DD-PBE0 on HSE06 geometries predicts that N_Al in wurtzite aluminium nitride (P63mc) (charge -1, spin 1/2, about Cs symmetry, nucleus: Al with 4 N at 1.89 to 1.90 Å, 5.89 Å from the atom with the most spin, mean of 2 alike) has an e²qQ/h of ²⁷Al of 1.78 MHz and a ∫(ρ↑ − ρ↓) dV over the atom's Voronoi cell of 0.001 electrons. r2SCAN on HSE06 geometries gives La_Al in alpha-aluminium oxide (R-3c) (charge +2, spin 1, about C1 symmetry, nucleus: Al with 5 O at 1.78 to 2.01 Å, 2.25 Å from the atom with the most spin, mean of 2 alike) an e²qQ/h of ²⁷Al of -7.81 MHz and a ∫(ρ↑ − ρ↓) dV over the atom's Voronoi cell of -0.004 electrons.